DFT results

At the r2SCAN meta-GGA level, hexagonal V5P3N (P6_3/mcm, #193) shows a Neel temperature of 97 K, a mean field temperature of 129 K, a Curie Weiss temperature of 17 K and a magnon bandwidth of 103 meV.